Simulation summary

Compound, Symmetry, Method, Lowest q = 0 optical phonon frequency ν_opt (minus sign if imaginary) [cm-1]
BBrClI, "P21/m, no. 11", DFT-LDA, 26.94